When rhombohedral Hf2NbCrC4 (space group R-3m) is calculated with DFT (r2SCAN), the mass density is 10.11 g/cm3, the formation energy ΔE_cp relative to the most competing phases is 71 meV/atom, the cohesive energy per atom is 7.28 eV atom⁻¹ and the density of states at the Fermi energy is 0.25 per eV per atom.
We ran r²SCAN+U+rVV10 on tetragonal TiNb2O6 (space group P42/mnm) and found that its mass density is 5.39 g/cm3, its formation energy ΔE_cp relative to the most competing phases is 32 meV/atom and its density of states at the Fermi energy is 0.19 per eV per atom.
We ran DFT (r2SCAN) on trigonal Mn2Cu2C (space group P-3m1) and found that its mass density is 7.38 g/cm3, its cohesive energy per atom is 4.30 eV atom⁻¹ and its density of states at the Fermi energy is 0.426 per eV per atom.
When monoclinic MgV6O15 (space group Cm) is calculated with DFT (r2SCAN), the mass density is 3.55 g/cm3, the formation energy ΔE_cp relative to the most competing phases is 52 meV/atom, the cohesive energy per atom is 5.84 eV atom⁻¹ and the density of states at the Fermi energy is 0.13 per eV per atom.
When monoclinic Ba3Mo4N8 (space group Cm) (spin polarization neglected) is calculated with DFT (r2SCAN), the mass density is 4.80 g/cm3, the cohesive energy per atom is 5.17 eV atom⁻¹ and the density of states at the Fermi energy is 0.428 per eV per atom.
We ran r²SCAN+rVV10 on monoclinic Cu2NiWS5 (space group C2) and found that its mass density is 4.81 g/cm3, its formation energy ΔE_cp relative to the most competing phases is 153 meV/atom and its cohesive energy per atom is 4.51 eV atom⁻¹.
When monoclinic TiCu3P2 (space group P2/m) is calculated with r²SCAN+rVV10, the mass density is 6.01 g/cm3, the cohesive energy per atom is 4.51 eV atom⁻¹ and the density of states at the Fermi energy is 0.321 per eV per atom.
We ran DFT (r2SCAN) on mackinawite (iron monosulfide) (space group P4/nmm) and found that its mass density is 3.74 g/cm3, its formation energy ΔE_cp relative to the most competing phases is -40 meV/atom and its cohesive energy per atom is 4.36 eV atom⁻¹. Experiment gives FeS (P4/nmm) a density of 4.3 g/cm³ (mackinawite, natural mineral, minor Ni, calculated from X-ray cell). Experiment gives FeS (NiAs type, P63/mmc) a cohesive energy of 4.14 eV per atom.
We ran DFT (r2SCAN) on triclinic Sr2WO4S (space group P-1) and found that its mass density is 5.04 g/cm3, its formation energy ΔE_cp relative to the most competing phases is 64 meV/atom and its cohesive energy per atom is 5.95 eV atom⁻¹.
We ran r²SCAN+rVV10 on orthorhombic ZrSbAs (space group Pnnm) and found that its mass density is 7.24 g/cm3, its formation energy ΔE_cp relative to the most competing phases is 113 meV/atom, its cohesive energy per atom is 4.73 eV atom⁻¹ and its density of states at the Fermi energy is 0.16 per eV per atom.
When TiMn2 Laves phase is calculated with DFT-PBEsol, the mass density is 7.17 g/cm3, the formation energy ΔE_cp relative to the most competing phases is -61 meV/atom and the density of states at the Fermi energy is 1.36 per eV per atom.
When orthorhombic ZnCoFe2V2O10 (space group Pmn21) is calculated with r²SCAN+U, the mass density is 4.04 g/cm3 and the formation energy ΔE_cp relative to the most competing phases is 31 meV/atom.
When tetragonal ScCo5Si2 (space group P4/mmm) is calculated with DFT-PBEsol, the mass density is 7.31 g/cm3, the formation energy ΔE_cp relative to the most competing phases is 131 meV/atom and the density of states at the Fermi energy is 0.91 per eV per atom.
When HfPt2In3 (space group R3m) is calculated with DFT (r2SCAN), the mass density is 11.60 g/cm3, the formation energy ΔE_cp relative to the most competing phases is 39 meV/atom, the cohesive energy per atom is 4.86 eV atom⁻¹ and the density of states at the Fermi energy is 0.56 per eV per atom.
When monoclinic Sc3Ge2 (space group P21/c) is calculated with DFT (r2SCAN), the mass density is 4.64 g/cm3, the formation energy ΔE_cp relative to the most competing phases is 31 meV/atom, the cohesive energy per atom is 4.86 eV atom⁻¹ and the density of states at the Fermi energy is 0.57 per eV per atom.
We ran r²SCAN+rVV10 on triclinic TiRuTeO7 (space group P-1) and found that its mass density is 5.98 g/cm3, its formation energy ΔE_cp relative to the most competing phases is 8 meV/atom and its cohesive energy per atom is 5.19 eV atom⁻¹.